Computed values

formula & space group & case & method & remark & result \\
\hline
aqueous cleavage of the Si-O bond of Si(SiH3)3-OH (a cluster model of silicon) by OH⁻ & - & explicit solvation by 3 further H2O, 1 mol dm⁻³ etchant, by an associative mechanism & LC-ωPBE-D3(BJ)/SMD//B3LYP-D4 & this method missed its lab check; the change with temperature is unreliable & log10 k (Eyring, per bond, k in s⁻¹, 80 °C, 1 M etchant) 4.1 \\
reconstructed, fluorinated rutile TiO$_{2}$(110) surface with both terminal and bridging F, in which 2.6 O per nm² have each been replaced by 2 F & - & cell area 1.15 nm² & r2SCAN+rVV10 & a rebuilt layer, which a real surface needn't reach; sensitive to the slab's thickness & Q$_{Bader}$ (mean, before modification) of surface Ti that ends up bonded to 1 added F 2.38 e; mean atoms-in-molecules (AIM) Bader charge after the modification for surface Ti having 1 added F in its coordination shell 2.39 e; avg. length of intact Ti–F/Ti–O back bonds, before modification, surface Ti binding 1 added F 1.955 Å; average bond length d$_{avg}$ of unbroken back bonds to F and O (modified surface, surface Ti bonded to 1 added F) 1.941 Å \\
periodic bulk crystal of CuBr & F-43m & etch reaction CuBr(s) + HCl(g) → CuCl(g) + HBr(g) & HSE06-D3(BJ)//r2SCAN+rVV10 & only r2SCAN+rVV10 has a lab check's verdict & overall reaction energy per removed atom 2.90 eV \\
monoclinic hafnium oxide & - & $\mathrm{Ca_{Hf}}$-$\mathrm{Li_{i}}$, charge -1, atom: Ca with 7 O at 2.22 to 2.41 Å and 1 Li at 2.33 Å, part of the defect & r2SCAN & - & ground-state Bader charge of Ca 1.52 e \\
interstitial O near the interface of amorphous HfO2 on amorphous Al2O3 & - & 1.8 Å into the amorphous HfO2 from interface 1, bonded to 2 Al + 1 O at charge +2, bonded to 4 Al at charge -2 & r2SCAN & one site in one model; a metastable level in HSE06; the defect moves or rebonds away from this site; not converged with the cell's size; its depth differs with its charge; the same calculation in HSE06 missed its lab check & (0/-1) charge transition level above the a-HfO$_{2}$ VBM 1.19 eV \\
wurtzite aluminum nitride & - & $\mathrm{B_{Al}}$-$\mathrm{C_{N}}$, charge +2, spin 1/2, about Cs symmetry, nucleus: N with 1 B at 1.51 Å and 3 Al at 1.92 to 2.00 Å, 2.57 Å from the atom with the most spin, mean of 2 alike & HSE06 & - & isotropic ¹⁴N hfcc 5.57 MHz; dipolar hyperfine coupling T of ¹⁴N (A∥ = A$_{iso}$ + 2T) 1.43 MHz; net unpaired spin inside the atomic Voronoi polyhedron 0.025 electrons; s-orbital spin population in the atom's PAW sphere 0.002 electrons; atomic p spin population ρ$_{p}$ (PAW sphere) 0.017 electrons \\
bismuth selenide (Bi$_{2}$Se$_{3}$) & R$\bar{3}$m, #166 & cleavage along the (0001) plane, tetradymite structure, both surfaces Se-terminated, split across an interplanar spacing of 2.80 Å & r2SCAN+rVV10 & - & longitudinal modulus along the plane normal 36 GPa \\
Ga replacing As near the interface between pseudomorphic Al$_{0.25}$Ga$_{0.75}$As and the GaAs(001) substrate & - & interface 1, 0.9 Å into GaAs, 4×Ga coordination & HSE06 & one site in one model; not converged with the cell's size; this method missed its lab check & vertical charge transition level above the GaAs VBM (charge -1 → -2) 1.00 eV; relaxation energy after the vertical transition from charge -1 to -2 0.24 eV; vertical charge transition level above the GaAs VBM (charge -2 → -1) 0.55 eV; relaxation energy after the vertical transition from charge -2 to -1 0.21 eV; ΔQ between the relaxed geometries of charge states -1 and -2 2.5 amu^½ Å \\
layered hexagonal (held flat) BeO with Mg on 41.7% of the cation sites & - & stress-free, one quasi-random Be28Mg20O48 cell & r2SCAN & not checked against measurements & unit-cell parameter a 3.053 Å; c 4.436 Å \\
amorphous In-Ga-Zn oxide (In:Ga:Zn = 1:4:1) & - & Ga atom (bonded to 4 O at 1.84 to 1.85 Å), defect-free, quenched sample 4 & r2SCAN with semicore states & such values missed their lab check; a learned potential made the glass & nuclear quadrupole coupling constant C_Q of ⁷¹Ga 11.9 MHz \\
single Cl atom inserted into amorphous Al$_{60}$Ti$_{40}$ & - & one simulated sample, most stable site, local environment of Ti at 2.42, 2.45, 2.45 and 2.50 Å, neglecting zero-point motion & r2SCAN & not checked against measurements; a site's energy may be too low, if the glass itself settled; a most stable site has a host atom moved to another place, and a lower one may have been missed; a learned potential made the glass & energy change per atom on dissolving from Cl$_{2}$ gas into the most stable site -0.69 eV \\
interstitial O near the interface of amorphous La2O3 on amorphous SiO2 & - & 4.8 Å into the amorphous SiO2 from interface 2, bonded to 1 O + 1 Si at charge 0, bonded to 2 Si at charge -2 & HISS & one site in one model; shallow levels aren't counted; includes a wider rearrangement of the stack; the defect moves or rebonds away from this site; its depth differs with its charge & stable defect charge at E$_{F}$ − E$_{V}$ = 0, with E$_{V}$ that of a-La$_{2}$O$_{3}$ 0.00 e; equilibrium charge state at E$_{F}$ = E$_{C}$ in a-La$_{2}$O$_{3}$ -2 e \\
Si(100)-(2×1), with one H on each dimer atom & - & one impact of a neutral 15 eV Ar atom, incident along the normal, on a line that passes 1.92 Å from Si 1.2 Å below the top and 0.14 Å from Si 2.5 Å below the top, slab at 0 K, depths below the host's highest atom, negative above it & r2SCAN molecular dynamics & one trajectory, not a mean & slab KE at t = 499.3 fs 6.48 eV; slab KE at t = 541.1 fs 4.59 eV \\
reaction Co(iPr-dad)2* → Co(iPr-dad)* + iPr-dad* on Si-terminated CoSi2(111) precovered with 2.0 N(CH3)2 per nm² & - & 1.49 nm² cell, iPr-dad: 1,4-diisopropyl-1,4-diazabutadiene & harmonic transition-state theory on RPBE//rev-vdW-DF2 & the barrier may be too high, as the path starts above the reactants' lowest state; DFT didn't follow the whole path; may be too fast, as any rise to the separated fragments isn't counted; the reactant is unbound in this method, so this means little & log₁₀ of the forward rate constant k$_{f}$ (s⁻¹) at 200 °C -28.7; log₁₀ of the forward rate constant k$_{f}$ (s⁻¹) at 300 °C -22.1; log₁₀ of the forward rate constant k$_{f}$ (s⁻¹) at 400 °C -17.4 \\
near-interface Pt_Si–H complex in SiO$_{2}$/Si(001) model 3 & - & in the silicon, 3.4 Å away from interface 1 & HSE06 & one site in one model; not checked against measurements & binding energy with respect to atomic H (positive = exothermic binding), q = +1 → +1 2.64 eV; binding energy with respect to atomic H (positive = exothermic binding), q = -1 → -1 2.58 eV; binding energy with respect to atomic H (positive = exothermic binding), q = -2 → -2 2.55 eV; dissociation energy to release a free H atom with the Fermi level at the VBM of Si (positive if bound) 2.44 eV; hydrogen binding energy referenced to the free atom for a Fermi level in the middle of the silicon band gap (positive when bound) 2.30 eV; dissociation energy to release a free H atom with the Fermi level at the CBM of Si (positive if bound) 2.58 eV \\
o-ZrO$_{2}$ (Pca2₁, polar) & - & in-plane cell vectors of the polar phase's (101) plane scaled by +2% biaxial strain, own orientation of lowest energy & r2SCAN+rVV10 & not checked against measurements & computed band-gap energy 4.34 eV \\